DFT results

According to DFT (r2SCAN), a sheet of Zr3Se4S2 has an ionisation energy of 6.08 eV.
At the DFT (PBEsol) level, a freestanding sheet of HfSSe (biaxial in-plane strain ε = +0.8%) shows an ionisation energy of 5.86 eV.
According to DFT (PBEsol), a freestanding sheet of NiRuCl6 has an ionisation energy of 6.28 eV.
According to DFT (PBEsol), a sheet of GeSnSe4 has an ionisation energy of 5.73 eV.